First-principles data

crystal & system & method & remark & result \\
\hline
P42/nmc tetragonal Hf0.5Zr0.5O2, Ni on 9.38% of cation sites, compensating O vacancies on 4.69% of O sites & unstressed, disorder represented by a single Zr15Hf14Ni3O61 quasirandom cell & r2SCAN+rVV10 & the tetragonal cell is distorted, and is tetragonal only on average & Born effective charge Z* of Ni (average) 2.17 e; Born effective charge Z* of Hf (average) 5.18 e; Born effective charge Z* of Zr (average) 5.28 e; Born effective charge Z* of O (average) -2.60 e \\
tetragonal (P42/nmc) HfO2 with Ni on 3.12% of the cation sites and compensating vacancies on 1.56% of the O sites & stress-free, one quasi-random Hf31NiO63 cell & r2SCAN+rVV10 & the tetragonal cell is distorted, and is tetragonal only on average; the cell is held, and may deform if free; the atoms moved further after the cell was relaxed, which leaves some stress & Born effective charge Z* of Ni (average) 2.15 e; Born effective charge Z* of Hf (average) 5.22 e; Born effective charge Z* of O (average) -2.60 e \\
polar orthorhombic (Pca21) Hf0.5Zr0.5O2 with Ni on 6.25% of the cation sites and compensating vacancies on 3.12% of the O sites & stress-free, one quasi-random Hf15Zr15Ni2O62 cell & r2SCAN+rVV10 & - & Born effective charge Z* of Ni (average) 2.16 e; Born effective charge Z* of Hf (average) 5.20 e; Born effective charge Z* of Zr (average) 5.31 e; Born effective charge Z* of O (average) -2.61 e \\